Simulation summary

When C14 W$_{2}$Ni$_{3}$Si is calculated with r2SCAN, the absorption cross section per unit volume of a small sphere in water from 400 to 700 nm is 12 μm²/μm³ and the absorption cross section per unit volume of a small sphere in water from 700 to 1350 nm is 3.6 μm²/μm³. When Ta2 Te1 (C2/m, monoclinic) is calculated with r2SCAN, the absorption cross section per unit volume of a small sphere in water from 400 to 700 nm is 13 μm²/μm³ and the absorption cross section per unit volume of a small sphere in water from 700 to 1350 nm is 4.8 μm²/μm³. We ran r2SCAN on Ni1 Ru1 Ta1 Zn1 (F$\bar{4}$3m, cubic) and found that its absorption cross section per unit volume of a small sphere in water from 400 to 700 nm is 10 μm²/μm³ and its absorption cross section per unit volume of a small sphere in water from 700 to 1350 nm is 4.8 μm²/μm³. When As4 Cs2 Ge1 Zn3 (C222, orthorhombic) is calculated with r²SCAN+rVV10, the absorption cross section per unit volume of a small sphere in water from 400 to 700 nm is 3.9 μm²/μm³ and the absorption cross section per unit volume of a small sphere in water from 700 to 1350 nm is 0.89 μm²/μm³. When Ga2 Sc1 Zn4 (Cmmm, orthorhombic) is calculated with r2SCAN, the absorption cross section per unit volume of a small sphere in water from 400 to 700 nm is 10 μm²/μm³ and the absorption cross section per unit volume of a small sphere in water from 700 to 1350 nm is 4.3 μm²/μm³. When Ag1 In2 Mg1 Sc4 (R$\bar{3}$m, rhombohedral) is calculated with r2SCAN, the absorption cross section per unit volume of a small sphere in water from 400 to 700 nm is 20 μm²/μm³ and the absorption cross section per unit volume of a small sphere in water from 700 to 1350 nm is 5.1 μm²/μm³. When Al2 Ga1 La1 (Cmcm, orthorhombic) is calculated with r2SCAN, the absorption cross section per unit volume of a small sphere in water from 400 to 700 nm is 13 μm²/μm³ and the absorption cross section per unit volume of a small sphere in water from 700 to 1350 nm is 3.4 μm²/μm³. We ran r2SCAN on N3 O2 Zr8 (C2/m, monoclinic) and found that its absorption cross section per unit volume of a small sphere in water from 400 to 700 nm is 17 μm²/μm³ and its absorption cross section per unit volume of a small sphere in water from 700 to 1350 nm is 6.2 μm²/μm³. We ran r2SCAN on Bi1 Mg1 Ru1 (I4/mmm, tetragonal) and found that its absorption cross section per unit volume of a small sphere in water from 400 to 700 nm is 13 μm²/μm³ and its absorption cross section per unit volume of a small sphere in water from 700 to 1350 nm is 3.8 μm²/μm³. We ran r2SCAN on Al14 Ga1 Si1 (Amm2, orthorhombic) and found that its absorption cross section per unit volume of a small sphere in water from 400 to 700 nm is 2.1 μm²/μm³ and its absorption cross section per unit volume of a small sphere in water from 700 to 1350 nm is 0.63 μm²/μm³. When Al7 Ga3 Zn2 (P2/m, monoclinic) is calculated with r2SCAN, the absorption cross section per unit volume of a small sphere in water from 400 to 700 nm is 2.8 μm²/μm³ and the absorption cross section per unit volume of a small sphere in water from 700 to 1350 nm is 0.81 μm²/μm³. When Al2 Ba3 (Cmmm, orthorhombic) is calculated with r2SCAN, the absorption cross section per unit volume of a small sphere in water from 400 to 700 nm is 31 μm²/μm³ and the absorption cross section per unit volume of a small sphere in water from 700 to 1350 nm is 8.5 μm²/μm³. We ran r2SCAN on Ir1 Pt1 Sb4 (P2$_{1}$/c, monoclinic) and found that its absorption cross section per unit volume of a small sphere in water from 400 to 700 nm is 8.8 μm²/μm³ and its absorption cross section per unit volume of a small sphere in water from 700 to 1350 nm is 4.4 μm²/μm³. When Ca2Pt5Ag5 (Pmmm) is calculated with r2SCAN, the absorption cross section per unit volume of a small sphere in water from 400 to 700 nm is 19 μm²/μm³ and the absorption cross section per unit volume of a small sphere in water from 700 to 1350 nm is 4.7 μm²/μm³. When Ca3 P4 Pd2 (C2/m, monoclinic) is calculated with r2SCAN, the absorption cross section per unit volume of a small sphere in water from 400 to 700 nm is 13 μm²/μm³ and the absorption cross section per unit volume of a small sphere in water from 700 to 1350 nm is 6.8 μm²/μm³. We ran r²SCAN+rVV10 on Au1 Rb1 Te1 (P6$_{3}$/mmc, hexagonal) and found that its absorption cross section per unit volume of a small sphere in water from 400 to 700 nm is 6.1 μm²/μm³ and its absorption cross section per unit volume of a small sphere in water from 700 to 1350 nm is 4.9 μm²/μm³.